Calculated properties

tetragonal Na3BrI2 (I4/mmm, no. 139) by GGA-PBEsol → static dielectric constant 8.4